DFT results

Crystal, Symmetry, Method, Result
L21 LuCu₂In, -, DFT-PBEsol, shear modulus 46 GPa; Young's modulus E 121 GPa
V₅P₃N, P6₃/mcm, DFT-r2SCAN, net magnetic moment μ 0.0 Bohr magnetons per atom
W3Ru5B2, P4/mbm, r2SCAN+rVV10, net magnetic moment μ 0.0 Bohr magnetons per atom
Ga2GeTe, I-42d, DFT-HSE06, hole Fermi surface complexity factor (HSE06) 0.9; smallest principal hole effective mass (HSE06) 0.31 mₑ; mh* in the heaviest direction (HSE06) 0.36 mₑ; smallest HSE06 direct gap between the top two valence bands near the band edge 0.06 eV; assured hole Fermi surface complexity factor (HSE06) 0.9; assured HSE06 hole DOS effective mass 0.30 mₑ
Sr3HgGa8(SeO3)16, P1, DFT-HSE06, mean atomic volume 14 Å³ per atom
Ag₇Cu(P₂O₇)₄, C2, DFT-r2SCAN, bulk modulus B 86 GPa
ScNiBiO, P4/nmm, DFT-r2SCAN, bulk modulus B 83 GPa
AuSn₁₁O₂₄, P2/m, DFT-r2SCAN, ρ 7.19 g/cm3; energy above the lowest-energy combination of other phases 41 meV per atom; cohesion energy 4.67 eV/atom